Ta2NiZn2O8 (C2/c) was studied in Boltzmann equation in r²SCAN+U, where its share of the lattice thermal conductivity that is tunnelling between modes at 300 K by the Boltzmann equation in r2SCAN+U equals 10.53 % and its mean width of the phonons, as a share of their frequency, at 300 K by the Boltzmann equation in r2SCAN+U equals 2.34 %.

Within Boltzmann equation in r²SCAN+U, MoO5P (Cc) is found to have a share of the lattice thermal conductivity that is tunnelling between modes at 300 K by the Boltzmann equation in r2SCAN+U of 5.25 % and a mean width of the phonons, as a share of their frequency, at 300 K by the Boltzmann equation in r2SCAN+U of 1.69 %.

Ni2Te3O8 (C2/c) was studied in Boltzmann equation in r²SCAN+U, where its share of the lattice thermal conductivity that is tunnelling between modes at 300 K by the Boltzmann equation in r2SCAN+U equals 10.07 % and its mean width of the phonons, as a share of their frequency, in r2SCAN+U at 300 K equals 2.2 %.

MoAlO4 (Cmmm) was studied in Boltzmann equation in r²SCAN+U, where its share of the lattice thermal conductivity that is tunnelling between modes at 300 K by the Boltzmann equation in r2SCAN+U equals 1.93 % and its mean width of the phonons, as a share of their frequency, at 300 K by the Boltzmann equation in r2SCAN+U equals 1.57 %.

Within Boltzmann equation in r²SCAN+U, NiSb2O4 (P42/mbc) is found to have a share of the lattice thermal conductivity that is tunnelling between modes at 300 K by the Boltzmann equation in r2SCAN+U of 9.64 % and a mean width of the phonons, as a share of their frequency, in r2SCAN+U at 300 K of 2.0 %.

Within Boltzmann equation in r²SCAN+U, CoZnF6 (R-3) is found to have a share of the lattice thermal conductivity that is tunnelling between modes at 300 K by the Boltzmann equation in r2SCAN+U of 5.43 % and a mean width of the phonons, as a share of their frequency, at 300 K by the Boltzmann equation in r2SCAN+U of 3.04 %.

CrErTeO6 (P-31c) was studied in Boltzmann equation in r²SCAN+U, where its share of the lattice thermal conductivity that is tunnelling between modes at 300 K by the Boltzmann equation in r2SCAN+U equals 2.38 % and its mean width of the phonons, as a share of their frequency, at 300 K by the Boltzmann equation in r2SCAN+U equals 0.75 %.

Within Boltzmann equation in r²SCAN+U, CoNb2O6 (Pbcn) is found to have a share of the lattice thermal conductivity that is tunnelling between modes at 300 K by the Boltzmann equation in r2SCAN+U of 11.66 % and a mean width of the phonons, as a share of their frequency, at 300 K by the Boltzmann equation in r2SCAN+U of 2.00 %.

Within Boltzmann equation in r²SCAN+U, CrMgF6 (R-3) is found to have a share of the lattice thermal conductivity that is tunnelling between modes at 300 K by the Boltzmann equation in r2SCAN+U of 6.65 % and a mean width of the phonons, as a share of their frequency, at 300 K by the Boltzmann equation in r2SCAN+U of 2.49 %.

Within Boltzmann equation in r²SCAN+U, orthorhombic nickel orthoarsenate is found to have a share of the lattice thermal conductivity that is tunnelling between modes at 300 K by the Boltzmann equation in r2SCAN+U of 2.95 % and a mean width of the phonons, as a share of their frequency, at 300 K by the Boltzmann equation in r2SCAN+U of 1.26 %.

Pr2NiTiO6 (P21/c) was studied in Boltzmann equation in r²SCAN+U, where its share of the lattice thermal conductivity that is tunnelling between modes at 300 K by the Boltzmann equation in r2SCAN+U equals 8.00 % and its mean width of the phonons, as a share of their frequency, in r2SCAN+U at 300 K equals 2.6 %.

Within Boltzmann equation in r²SCAN+U, CrScAsO6 (Cc) is found to have a share of the lattice thermal conductivity that is tunnelling between modes at 300 K by the Boltzmann equation in r2SCAN+U of 4.04 % and a mean width of the phonons, as a share of their frequency, in r2SCAN+U at 300 K of 1.2 %.

Within Boltzmann equation in r²SCAN+U, Ca2TaMoO6 (P21/m) is found to have a share of the lattice thermal conductivity that is tunnelling between modes at 300 K by the Boltzmann equation in r2SCAN+U of 9.36 % and a mean width of the phonons, as a share of their frequency, at 300 K by the Boltzmann equation in r2SCAN+U of 1.84 %.

Within Boltzmann equation in r²SCAN+U, V2ScO6 (Cm) is found to have a share of the lattice thermal conductivity that is tunnelling between modes at 300 K by the Boltzmann equation in r2SCAN+U of 16.00 % and a mean width of the phonons, as a share of their frequency, at 300 K by the Boltzmann equation in r2SCAN+U of 4.14 %.

Within Boltzmann equation in r²SCAN+U, alpha-MnMoO4-type chromium orthovanadate (C2/m) is found to have a share of the lattice thermal conductivity that is tunnelling between modes at 300 K by the Boltzmann equation in r2SCAN+U of 5.77 % and a mean width of the phonons, as a share of their frequency, in r2SCAN+U at 300 K of 1.3 %.

FeO (ferrous oxide) (C2/c) was studied in Boltzmann equation in r²SCAN+U, where its share of the lattice thermal conductivity that is tunnelling between modes at 300 K by the Boltzmann equation in r2SCAN+U equals 3.47 % and its mean width of the phonons, as a share of their frequency, at 300 K by the Boltzmann equation in r2SCAN+U equals 3.44 %.

Ni2MnTi3As6O24 (R3) was studied in Boltzmann equation in r²SCAN+U, where its share of the lattice thermal conductivity that is tunnelling between modes at 300 K by the Boltzmann equation in r2SCAN+U equals 45.18 % and its mean width of the phonons, as a share of their frequency, at 300 K by the Boltzmann equation in r2SCAN+U equals 4.11 %.

Within Boltzmann equation in r²SCAN+U, GeV2O6 (P-1) is found to have a share of the lattice thermal conductivity that is tunnelling between modes at 300 K by the Boltzmann equation in r2SCAN+U of 3.00 % and a mean width of the phonons, as a share of their frequency, in r2SCAN+U at 300 K of 1.9 %.

Within Boltzmann equation in r²SCAN+U, manganese(II) titanate-II is found to have a share of the lattice thermal conductivity that is tunnelling between modes at 300 K by the Boltzmann equation in r2SCAN+U of 7.00 % and a mean width of the phonons, as a share of their frequency, at 300 K by the Boltzmann equation in r2SCAN+U of 2.30 %.

CrScBr6 (P-31c) was studied in Boltzmann equation in r²SCAN+U+rVV10, where its share of the lattice thermal conductivity that is tunnelling between modes at 300 K by the Boltzmann equation in r2SCAN+U equals 6.00 % and its mean width of the phonons, as a share of their frequency, in r2SCAN+U with dispersion forces at 300 K equals 1.7 %.

MoYO3 (Pnma) was studied in Boltzmann equation in r²SCAN+U, where its share of the lattice thermal conductivity that is tunnelling between modes at 300 K by the Boltzmann equation in r2SCAN+U equals 29.00 % and its mean width of the phonons, as a share of their frequency, in r2SCAN+U at 300 K equals 6.5 %.

Within Boltzmann equation in r²SCAN+U, V3NbO8 (Cm) is found to have a share of the lattice thermal conductivity that is tunnelling between modes at 300 K by the Boltzmann equation in r2SCAN+U of 6.26 % and a mean width of the phonons, as a share of their frequency, at 300 K by the Boltzmann equation in r2SCAN+U of 2.12 %.

Within Boltzmann equation in r²SCAN+U, MnCa3O4 (C2/m) is found to have a share of the lattice thermal conductivity that is tunnelling between modes at 300 K by the Boltzmann equation in r2SCAN+U of 9.46 % and a mean width of the phonons, as a share of their frequency, at 300 K by the Boltzmann equation in r2SCAN+U of 4.27 %.

Cr2Mg3O7 (Cmc21) was studied in Boltzmann equation in r²SCAN+U, where its share of the lattice thermal conductivity that is tunnelling between modes at 300 K by the Boltzmann equation in r2SCAN+U equals 17.57 % and its mean width of the phonons, as a share of their frequency, at 300 K by the Boltzmann equation in r2SCAN+U equals 2.20 %.

CrBaTeO6 (C2) was studied in Boltzmann equation in r²SCAN+U, where its share of the lattice thermal conductivity that is tunnelling between modes at 300 K by the Boltzmann equation in r2SCAN+U equals 7.73 % and its mean width of the phonons, as a share of their frequency, at 300 K by the Boltzmann equation in r2SCAN+U equals 2.78 %.

Fe2Ba3O6 (I4/mmm) was studied in Boltzmann equation in r²SCAN+U, where its share of the lattice thermal conductivity that is tunnelling between modes at 300 K by the Boltzmann equation in r2SCAN+U equals 7.68 % and its mean width of the phonons, as a share of their frequency, in r2SCAN+U at 300 K equals 3.1 %.

Within Boltzmann equation in r²SCAN+U, Mg4VO5 (I4/m) is found to have a share of the lattice thermal conductivity that is tunnelling between modes at 300 K by the Boltzmann equation in r2SCAN+U of 1.62 % and a mean width of the phonons, as a share of their frequency, at 300 K by the Boltzmann equation in r2SCAN+U of 0.67 %.

Within Boltzmann equation in r²SCAN+U, MgCrTi(PO4)3 (R3c) is found to have a share of the lattice thermal conductivity that is tunnelling between modes at 300 K by the Boltzmann equation in r2SCAN+U of 18.73 % and a mean width of the phonons, as a share of their frequency, in r2SCAN+U at 300 K of 2.3 %.

Within Boltzmann equation in r²SCAN+U, Zn2VO4 (Imma) is found to have a share of the lattice thermal conductivity that is tunnelling between modes at 300 K by the Boltzmann equation in r2SCAN+U of 9.58 % and a mean width of the phonons, as a share of their frequency, at 300 K by the Boltzmann equation in r2SCAN+U of 3.62 %.

Cu2Zn3As4O16 (P1) was studied in Boltzmann equation in r²SCAN+U, where its share of the lattice thermal conductivity that is tunnelling between modes at 300 K by the Boltzmann equation in r2SCAN+U equals 29.06 %, its ratio of the best direction's lattice thermal conductivity to the worst's at 300 K by the Boltzmann equation in r2SCAN+U equals 2.24, its lattice thermal conductivity in its worst direction at 300 K by the Boltzmann equation in r2SCAN+U equals 1.00 W/(m K), its mean width of the phonons, as a share of their frequency, at 300 K by the Boltzmann equation in r2SCAN+U equals 3.98 % and its mean lattice thermal conductivity at 300 K by the Boltzmann equation in r2SCAN+U equals 1.58 W/(m K).

Within Boltzmann equation in r²SCAN+U, WFe2O6 (P42/mnm) is found to have a share of the lattice thermal conductivity that is tunnelling between modes at 300 K by the Boltzmann equation in r2SCAN+U of 8.80 % and a mean width of the phonons, as a share of their frequency, at 300 K by the Boltzmann equation in r2SCAN+U of 3.43 %.

Within Boltzmann equation in r²SCAN+U, V2Zn2CuO8 (P-1) is found to have a share of the lattice thermal conductivity that is tunnelling between modes at 300 K by the Boltzmann equation in r2SCAN+U of 6.00 % and a mean width of the phonons, as a share of their frequency, in r2SCAN+U at 300 K of 2.4 %.